Calculated properties

According to HSE06, a neutral niobium vacancy (V_Nb) in AgAu₂Nb [Cm] (36-atom cell, μ_i = μ_i(pure element)) (remark: doubtful: it includes the strain energy of another functional's geometry) has an energy of formation of 1.49 eV. At the MACE-MPA-0 (machine-learned potential) level, a neutral oxygen vacancy (V_O) (site 1 of 2) in La₂RbCsO₄ [P6̄m2] (32-atom cell, μ_i = μ_i(pure element)) shows an energy of formation of 6.03 eV. According to PBEsol, a neutral oxygen vacancy (V_O) (site 3 of 4) in Sn₂La₅O₁₂ [C2/m] (38-atom cell, μ_i = μ_i(pure element)) has an energy of formation of 0.03 eV. At the r2SCAN level, a neutral silicon antisite on the gold site (Si_Au) (8-fold site) in Au₆CaSi₂ [P4/mmm] (36-atom cell, μ_i = μ_i(pure element)) shows an energy of formation of 0.89 eV. According to rev-vdW-DF2, a neutral bismuth vacancy (V_Bi) in BiPtHf₆ [Pm3̄] (32-atom cell, μ_i = μ_i(pure element)) (remark: doubtful: it includes the strain energy of another functional's geometry) has an energy of formation of 3.00 eV. According to HSE06, a neutral P-on-Ga antisite (site 2 of 3) in InGa3P3As [R3m] (32-atom cell, from the pure elements) (remark: doubtful: it includes the strain energy of another functional's geometry) has an energy of formation of 3.09 eV. According to MS-B86bl, a neutral tellurium interstitial (Teᵢ) in Zr₂NaAsTe₂ [R3̄m] (24-atom cell, μ_i = μ_i(pure element)) (remark: doubtful: it includes the strain energy of another functional's geometry) has an energy of formation of 2.44 eV. At the HSE06 level, a neutral indium antisite on the yttrium site (In_Y) (site 5 of 5) in AlIn₃Y₁₂ [P4/mmm] (32-atom cell, μ_i = μ_i(pure element)) (remark: doubtful: it includes the strain energy of another functional's geometry) shows an energy of formation of -1.01 eV. According to r2SCAN+D3(BJ), a neutral P vacancy (site 1 of 4) in InGa5P6 [Pmm2] (24-atom cell, from the pure elements) has an energy of formation of 3.97 eV. At the HSE06 level, a neutral hafnium vacancy (V_Hf) in Ti₃HfP₂ [I4mm] (30-atom cell, μ_i = μ_i(pure element)) (remark: doubtful: it includes the strain energy of another functional's geometry) shows an energy of formation of 4.03 eV. According to HSE06, a neutral Cu interstitial in Mo2SSeTe2 [Pm] (36-atom cell, from the pure elements) (remark: doubtful: it includes the strain energy of another functional's geometry) has an energy of formation of 1.23 eV. At the PBEsol level, a neutral magnesium vacancy (V_Mg) (site 2 of 5) in Mg₁₅Sb [P6̄m2] (Sb-rich environment, 48 atoms per supercell) shows an energy of formation of 0.93 eV. According to PBEsol, a neutral Ge vacancy (site 4 of 5) in Sn2Ge5C [Pm] (32-atom cell, from the pure elements) (remark: doubtful: a label or description may not fit the structure that was computed) has an energy of formation of 0.15 eV. At the r2SCAN+D3(BJ) level, a neutral arsenic vacancy (V_As) (site 2 of 4) in GaInPAs [R3m] (48-atom cell, μ_i = μ_i(pure element)) (remark: doubtful: it includes the strain energy of another functional's geometry) shows an energy of formation of 2.54 eV. At the r2SCAN+SOC level, a neutral gallium vacancy (V_Ga) (site 5 of 5) in Ga₅InN₅Sb [P3m1] (36-atom cell, μ_i = μ_i(pure element)) shows an energy of formation of 6.22 eV. According to PET-OMat-S (machine-learned potential), a neutral aluminum antisite on the antimony site (Al_Sb) (site 4 of 4) in AlIn₇Sb₈ [Amm2] (32-atom cell, μ_i = μ_i(pure element)) has an energy of formation of 1.61 eV.